First-principles data

RPBE on r2SCAN+rVV10 geometries predicts that a shorted capacitor of wurtzite AlN (0001) between Hf-ended HfN(111) electrodes (8 cation planes thick, rock-salt HfN strained to fit the film, abrupt single-domain model) (remark: the same calculation in HSE06 missed its lab check) has an electron barrier (interface that the polarization points away from) of 0.41 eV, an electron barrier (interface that the polarization points toward) of 1.97 eV, a hole barrier (interface that the polarization points away from) of 3.96 eV and a hole barrier (interface that the polarization points toward) of 2.41 eV.